DFT results

| Formula | Symmetry | Case | Functional | Remark | Result |
|---|---|---|---|---|---|
| fluorinated m-HfO$_2$(-111) slab with 18.3 F atoms per nm² of surface | - | Si atom (bonded to 3 H and N) of intact adsorbed SiH3(NiPr2), adsorbed at an areal density of 0.76/nm² | PBEsol ΔSCF on r2SCAN+rVV10 geometries | its lab check passed, but had no case like this; the surface is metastable, as it has a lower form; a bond of the surface opens | Si 2p3/2 binding energy (referenced to the vacuum level of the adsorbate-free surface, calibrated to one measured line) 106.74 eV |
| the gas-phase protolysis TaF5 + CH3C(O)OH → Ta(CH3C(O)O)F4 + HF | - | - | r2SCAN-D4//ωB97X-D3(BJ) | the same calculation in ωB97M-V missed its lab check on transition metals' reaction enthalpies | ΔH$_{rxn}$ at 298 K -11.5 kJ mol⁻¹ |
| the reaction Cu(hfac)2(g) + 16/3 NH3(g) → Cu(s) + 3 C2H2(g) + 4 CO(g) + 8/3 N2(g) + 12 HF(g) | - | hfac: hexafluoroacetylacetonate | r2SCAN+rVV10//rev-vdW-DF2 | this method missed its lab check, putting depositions too far uphill | ZPE-uncorrected reaction energy (electronic energies only) 10.40 eV; reaction free energy at 200 °C with each gas at 1 bar -2.23 eV; reaction free energy at 300 °C with each gas at 1 bar -4.59 eV; reaction free energy at 400 °C with each gas at 1 bar -6.95 eV |
| alpha-Al$_2$O$_3$ | R-3c, No. 167 | substitutional Zr on the Al site neighboring substitutional N on the O site ($\mathrm{Zr_{Al}}$–$\mathrm{N_{O}}$), charge -1, spin 1/2, about C1 symmetry, nucleus: Al with 6 O at 1.80 to 2.02 Å, 3.21 Å from the atom with the most spin | HSE06 | the isotropic part lacks core polarization | smallest-magnitude principal component of A(²⁷Al) 7.60 MHz; ²⁷Al principal hyperfine constant A$_{ii}$ (middle in magnitude) 9.21 MHz; largest-magnitude principal value of the ²⁷Al hyperfine tensor 10.2 MHz |
| a-InGaZnO (In:Ga:Zn = 3:2:1) | - | O atom (bonded to 4 In at 2.16 to 2.25 Å), quenched, defect-free, sample ID 4 | r2SCAN with semicore states | such values missed their lab check; a learned potential made the glass | ¹⁷O NMR quadrupolar coupling parameter C_Q 3.15 MHz |
| an adatom of N on free-standing monolayer GaS | - | - | HSE06 | - | charge state with the lowest formation energy at midgap E$_F$ 0.00 e; maximum stable charge state 1 e; minimum stable defect charge q$_{min}$ -1 e |
| RuSi | Pm-3m | Ca migration by the vacancy mechanism, on Ru's site, paired with a vacancy of Ru | optB86b-vdW on r2SCAN geometries | the same calculation in r2SCAN missed its lab check; may not be converged with the cell's size; an upper bound | activation energy of diffusion at a fixed vacancy concentration 2.95 eV |
| Fe3 cluster adsorbed on clean RuAl(110) | - | best structure from the search, no reaction with the substrate | PBEsol | the same calculation in r2SCAN+rVV10 missed its lab check | energy gain per atom on clustering of isolated adatoms (positive if clustering is favorable) 0.07 eV; energy to remove one atom from the cluster as an isolated adatom 0.15 eV; energy per atom relative to the bulk metal 0.85 eV; cluster binding energy per atom with respect to atoms in vacuum (> 0 if bound) 4.81 eV |
| α-cristobalite SiO$_2$(101) slab bearing 4.9 single silanols (≡Si-OH) per square nanometer of surface | - | band of the symmetric N-C stretch of CH3 bonded to N (3 modes per cell) at the reacting site after the step O-H* + HfCp(NMe2)3 → O-Hf(NMe2)3* + CpH, simulation cell of 1.6 nm² | PBEsol | the product may have lower forms | bond length averaged over the stretching bonds 1.454 Å |
| GeCl$_3$CH$_3$···In(CH$_3$)$_2$Cl product complex formed by gas-phase ligand exchange between GeCl$_4$ and In(CH$_3$)$_3$ | - | S = 0 | ωB97X-D3(BJ) | - | ΔS with respect to the free reactants at 298 K and 1 bar -149.2 J/(mol K); additional inter-reactant Cl–In bond distance 2.86 Å; Mayer bond order of the additional Cl–In bond between the two reactants 0.21; sum of Hirshfeld atomic charges Σq over the fragment from reactant 1 -0.20 e |
| Si0.5Ge0.5(100)-(2×1), with one Cl on each dimer atom | - | recoil ejection of GeCl from the surface, kick 50° from the outward normal at a random open azimuth to the group GeCl as a whole, which has 2 Ge-Ge and 1 Ge-Si bonds to the surface and whose Ge lies 2.05 Å below the highest atom, 1.22 nm² cell at 0 K | r2SCAN | not checked against measurements | ΔE for removal of neutral GeCl to infinity (all atoms frozen) 5.07 eV |
| oxidation by aqueous H$_2$O$_2$ of the Si–Si bond in silicon modeled as a SiH$_2$(SiH$_3$)–SiH$_3$ cluster | - | stepwise oxidation mechanism, 4 additional explicit waters, etchant concentration 1 mol/L | PBE0-D3(BJ)/SMD//B3LYP-D4 | this method missed its lab check; the change with temperature is unreliable | log10 of the reaction rate per bond in 1/s from the Eyring equation at 80 °C with 1 M etchant -4.7 |